| compound | space group | method | formation energy [eV/atom] |
|---|---|---|---|
| Fr2In3 | I4/mmm | r2SCAN meta-GGA | -0.26 |
| lead manganese bromide Pb2MnBr6 | C2/m, monoclinic | r2SCAN+U+rVV10 | -1.10 |
| yttrium rhodium silicide YRhSi | Pnma, orthorhombic | r2SCAN meta-GGA | -1.11 |
| LaTaO3(TeO3) | P-1, triclinic | r2SCAN meta-GGA | -2.72 |
| yttrium oxyborate (Y3BO6) | Cmc21, orthorhombic | r2SCAN meta-GGA | -3.55 |
| yttrium vanadium germanide Y2V3Ge4 | P21/c, monoclinic | r2SCAN meta-GGA | -0.67 |
| V8Zn intermetallic | I4/mmm, tetragonal | r2SCAN meta-GGA | -0.01 |
| K2HgGeCl6 | R3, rhombohedral | r2SCAN+rVV10 | -1.45 |
| Ba3O2S | P-3m1, trigonal | r2SCAN meta-GGA | -2.57 |
| Ho2Al intermetallic | Pnma, orthorhombic | r2SCAN meta-GGA | -0.35 |
| Ca5Au2Bi intermetallic | I4/mcm, tetragonal | r2SCAN meta-GGA | -0.80 |
| Ni3Cu2Zn4 intermetallic | C2/m, monoclinic | r2SCAN meta-GGA | -0.14 |